First-principles data

Formula  Symmetry  Theory  Remark  Enthalpy of formation [eV per atom]
LaIr2Ga2  I4/mmm  vdW-DF  doubtful: it includes the strain energy of another functional's geometry  -0.66
BaZn2Si2  I4/mmm  PBEsol  -  -0.36
Ta2Nb4Mo3W3  Cm  r²SCAN  -  -0.07
Ba4SbCl5  Immm  LDA  doubtful: it includes the strain energy of another functional's geometry  -2.30
CdHfSc4  P4/mmm  vdW-DF2  -  -0.04
CaCdCu  P4/nmm  r2SCAN+rVV10  doubtful: it includes the strain energy of another functional's geometry  -0.12
TiNbGaAl  Pmmm  r²SCAN  -  -0.45
CuAuIn4  P4/mmm  mBEEF  -  -0.24
HfIn2Li2Zn  I4mm  optB86b-vdW  doubtful: it includes the strain energy of another functional's geometry  -0.22
AgAlSe2  P42/m  vdW-DF3-opt1  -  -0.51
Hf4PdPt  P4/mmm  RPA@r2SCAN  -  -0.63
AsBiIrLiO6  R3  r²SCAN  -  -1.31